Calculated properties

We ran r2SCAN+rVV10 on a freestanding (110)-oriented rutile TiO2 (P42/mnm) film 4 cation layers thick (2×1 cell, with 4 HF taken up on each face per 38 Å² cell) (remark: not checked against measurements; some molecules are loosely bound and turn easily; sensitive to the arrangement of H; the k-mesh can miss a band edge) and found that its electron affinity measured from the bulk E_C to the mean of the two surface vacuum levels is 6.04 eV.
When an unsupported 8-cation-layer ZrO2 (112) slab cleaved from the tetragonal P42/nmc phase (indexed on a 3.6 × 3.6 × 5.2 Å cell, with 1 HCl taken up on each face per 37 Å² cell) is calculated with one-shot HSE06 on r2SCAN+rVV10 orbitals and geometries (remark: not checked against measurements; it may have no barrier to the lower form; sensitive to the arrangement of H; only metastable; the k-mesh can miss a band edge), the electron affinity E_ea of the termination with the higher vacuum energy, using the bulk conduction band edge is 3.79 eV and the electron affinity χ of the lower-E_vac face, referenced to the bulk conduction band minimum is 3.55 eV.
When a free-standing (011) slab of polar orthorhombic (Pca21) Hf0.5Zr0.5O2 with 8 cation layers (polar axis c, Hf and Zr in alternate planes, at +1.5% biaxial strain, with 1 × (OH⁻ added on the positive face and H⁺ added on the negative face) per 39 Å² cell) is calculated with one-shot HSE06 on r2SCAN+rVV10 orbitals and geometries (remark: not checked against measurements; sensitive to the arrangement of H; the k-mesh can miss a band edge), the electron affinity (EA) based on the bulk conduction band edge, on the face with positive polarisation charge is 2.35 eV and the electron affinity from the bulk CBM at the negative polar surface is 0.90 eV.
When a free-standing (11-20) film of 16 cation layers cut from wurtzite (P63mc) AlN (bare) is calculated with one-shot HSE06 on r2SCAN+rVV10 orbitals and geometries (remark: not checked against measurements; the k-mesh can miss a band edge), the electron affinity measured from the bulk E_C to the mean of the two surface vacuum levels is 1.19 eV.
We ran HSE06 on r2SCAN+rVV10 geometries on an m-HfO2 (010) slab in vacuum (P21/c, 6 cation layers) (with 1 × (O replaced by 2 F) on each face per 26 Å² cell) (remark: not checked against measurements; the k-mesh can miss a band edge) and found that its electron affinity measured from the bulk E_C to the mean of the two surface vacuum levels is 3.44 eV.
We ran r2SCAN+rVV10 on an isolated Al2O3(001) slab of 6 cation layers built from the θ phase (C2/m) (indexed on a 11.8 × 2.9 × 5.6 Å cell, 2×1 cell, with 1 × (O added as a peroxide) on each face per 34 Å² cell) (remark: not checked against measurements; the k-mesh can miss a band edge) and found that its electron affinity measured from the bulk E_C to the mean of the two surface vacuum levels is 2.03 eV.
We ran HSE06 on r2SCAN+rVV10 geometries on a freestanding (100)-oriented rutile GeO2 (P42/mnm) film 6 cation layers thick (bare) (remark: not checked against measurements; the k-mesh can miss a band edge) and found that its electron affinity measured from the bulk E_C to the mean of the two surface vacuum levels is 5.84 eV.
We ran r2SCAN+rVV10 on a freestanding (100)-oriented rutile SnO2 (P42/mnm) film 6 cation layers thick (2×1 cell, with 2 HCl taken up on each face per 30 Å² cell) (remark: not checked against measurements; sensitive to the arrangement of H; the k-mesh can miss a band edge) and found that its electron affinity measured from the bulk E_C to the mean of the two surface vacuum levels is 6.56 eV.
When a freestanding Ga2O3 membrane with (001) faces and 6 cation layers, taken from the β polymorph (C2/m) (indexed on a 12.2 × 3.0 × 5.8 Å cell, 2×1 cell, with 1 × (O replaced by 2 Cl) on each face per 37 Å² cell) is calculated with r2SCAN+rVV10 (remark: not checked against measurements; the k-mesh can miss a band edge), the electron affinity measured from the bulk E_C to the mean of the two surface vacuum levels is 4.95 eV.
We ran r2SCAN+rVV10 on a free-standing (0001) film of 3 cation layers cut from wurtzite (P63mc) ZnO (2×2 cell, with 2 × (F⁻ added on the positive face and H⁺ added on the negative face) per 36 Å² cell) (remark: not checked against measurements; sensitive to the arrangement of H; the k-mesh can miss a band edge) and found that its electron affinity (EA) based on the bulk conduction band edge, on the face with positive polarisation charge is 5.58 eV and its electron affinity from the bulk CBM at the negative polar surface is 3.81 eV.
When an unsupported w-GaN(10-10) film (P6_3mc, 6 cation layers) (at -2% biaxial strain, bare) is calculated with r2SCAN+rVV10 (remark: not checked against measurements; the k-mesh can miss a band edge), the electron affinity measured from the bulk E_C to the mean of the two surface vacuum levels is 3.60 eV.